First-principles data

1. fcc La in No. 225: DFT-PBEsol density 6.87 g/cm³, energy above competing phases 0 meV/atom, states at Fermi level 1.92 per eV per atom [experiment: density = 6.19 g/cm³ (β, fcc)]
2. Co3Si7 in No. 229: DFT-r2SCAN density 5.01 g/cm³, energy above competing phases 125 meV/atom, cohesive energy 4.92 eV/atom
3. LiMg7Hg23BS32 in No. 8: HSEsol density 6.39 g/cm³, energy above competing phases 36 meV/atom
4. RbCa23Zr3TaO32 in No. 42: r²SCAN0 density 3.76 g/cm³, energy above competing phases 33 meV/atom
5. AuTiTe4 in P21/m: r²SCAN+D4 density 7.67 g/cm³, states at Fermi level 0.637 per eV per atom
6. MgTiPt2 in No. 139: DFT-r2SCAN density 12.48 g/cm³, energy above competing phases 34 meV/atom, cohesive energy 5.38 eV/atom, states at Fermi level 0.20 per eV per atom
7. TlAgCd2Se2S2 in No. 42: DFT-r2SCAN density 5.80 g/cm³, energy above competing phases 28 meV/atom, cohesive energy 2.75 eV/atom
8. Sc4Zr5W2C8 in No. 12: DFT-r2SCAN density 6.20 g/cm³, energy above competing phases 104 meV/atom, cohesive energy 7.06 eV/atom, states at Fermi level 0.33 per eV per atom